| formula | space group | theory | spin magnetisation [T] |
|---|---|---|---|
| MoInCaF6 | P-31c | r2SCAN + SOC | 0.21 |